* chlorinated monoclinic HfO2(-111), with 2.3 terminal Cl and 6.9 bridging Cl per nm², O atom (bonded to C, and to Hf of the surface) of intact adsorbed HCOOH, coverage 0.76 per nm²: PBEsol ΔSCF on r²SCAN+rVV10 geometries (remark: its lab check passed, but had no case like this) binding energy Eb of the oxygen 1s level with respect to the vacuum level of the surface without adsorbates (calibrated to one measured line) 538.95 eV, O 1s relative binding energy (substrate line set to zero) 1.89 eV
* α-cristobalite SiO2(101) surface with 4.9 single silanol groups per nm², surface O atom (bonded to H and Si, and to Ta of the adsorbate; donating an H bond to O; 0.2 Å below the adsorbate-free surface's top heavy atom) beside intact adsorbed TaBr5, areal coverage of 0.61 per square nanometer: r²SCAN ΔSCF on r²SCAN+rVV10 geometries (remark: its lab check passed, but had no case like this) binding energy Eb of the oxygen 1s level with respect to the vacuum level of the surface without adsorbates (calibrated to one measured line) 539.09 eV, O 1s relative binding energy (substrate line set to zero) 1.12 eV, initial-state component of the O 1s binding energy shift with respect to the substrate line 1.35 eV, final-state term of ΔEB(O 1s) relative to the substrate peak -0.23 eV
* bare (110) surface of rutile TiO2, O atom (in ClMoO2; bonded to Mo) of reacted MoO2Cl2 (split into ClMoO2 (on O and Ti) and Cl (on Ti)), areal coverage of 0.87 per square nanometer: HSE06 ΔSCF on r²SCAN+rVV10 geometries (remark: its lab check passed, but had no case like this; other products may be lower) binding energy Eb of the oxygen 1s level with respect to the vacuum level of the surface without adsorbates (calibrated to one measured line) 537.29 eV, O 1s relative binding energy (substrate line set to zero) 1.15 eV
* OH/H-terminated Ge(100)-(2×1) (one of each per dimer, all OH on the same side of the dimer row), O atom (in C5H2F6O2; bonded to H and C; accepting an H bond from O, donating an H bond to O) of reacted hexafluoroacetylacetone (enol) (turned into C5H3F6O3 (with OH from the slab, on Ge)), areal coverage of 0.78 per square nanometer: HSE06 ΔSCF on r²SCAN+rVV10 geometries (remark: its lab check passed, but had no case like this; other products may be lower) binding energy Eb of the oxygen 1s level with respect to the vacuum level of the surface without adsorbates (calibrated to one measured line) 538.31 eV